Simulation summary

MgPd3Au12 (space group P4/mmm), Zn substituting for Pd (site 2 of 2), 1 in 6; r2SCAN; density of states within about 0.4 eV of the Fermi energy 0.301 states/eV per atom
monoclinic Sn₈Ge₃Si₅ (space group Pm), As replacing Si (site 3 of 5), 1 out of 10; HSE06; density of states within about 0.4 eV of the Fermi energy 0.108 states/eV per atom
rhombohedral Ca₂RhPt₃ (space group R3̄m), neutral vacancy on the Pt sublattice, cell size N_atoms = 24; HSE06; density of states within about 0.4 eV of the Fermi energy 0.385 states/eV per atom
trigonal Ti₆N (space group P3̄1m); HISS; density of states within about 0.4 eV of the Fermi energy 0.433 states/eV per atom
orthorhombic K₂CuPbN₆O₁₂ (space group Fmmm), neutral vacancy on the K sublattice, cell size N_atoms = 44; PBEsol (remark: doubtful); density of states within about 0.4 eV of the Fermi energy 0.170 states/eV per atom; total magnetization of the cell 2.964 μB
CaZn2GaSi (space group I-4m2), Au substituting for Ga, 1 in 5; r2SCAN+SOC; density of states within about 0.4 eV of the Fermi energy 0.257 states/eV per atom
rhombohedral Ag₂Pt₃Cu₃ (space group R3̄m); vdW-DF2; density of states within about 0.4 eV of the Fermi energy 0.421 states/eV per atom
hexagonal Ba₃In₃Ga₂ (space group P6₃/mmc), neutral vacancy on the Ba sublattice (14-fold site), cell size N_atoms = 32; PBEsol; density of states within about 0.4 eV of the Fermi energy 0.556 states/eV per atom